Computed values

| compound | symmetry | functional | static k value |
|---|---|---|---|
| AgGaSiSe4 | I-4 | PBEsol | 11 |